First-principles data

MnP-type WP
functional: DFT (r2SCAN)
elastic constant (C44): 102 GPa
elastic constant (C55): 181 GPa
elastic constant (C66): 159 GPa